Calculated properties

amorphous SiO2 with 4.1 OH per nm², reaction O-H* + O-Al(OH)2* → (O)2Al(OH)* + H2O (condensation; following O-H* + AlMe3 → O-AlMe2* + CH4 and then O-AlMe2* + H2O → O-AlMe(OH)* + CH4 and then O-AlMe(OH)* + H2O → O-Al(OH)2* + CH4; the grafted Al is bonded to one O and one OH of the surface), 1.45 nm² cell
functional: transition-state theory on RPBE//r2SCAN+rVV10
remark: not checked against measurements; one patch of a glass that a learned potential made; the products lie above the transition state
log10 of the barrier-crossing rate constant (k in s⁻¹) at 100 °C: 5.3
log10 of the barrier-crossing rate constant (k in s⁻¹) at 200 °C: 6.8
log10 of the barrier-crossing rate constant (k in s⁻¹) at 300 °C: 7.8
log10 of the barrier-crossing rate constant (k in s⁻¹) at 400 °C: 8.5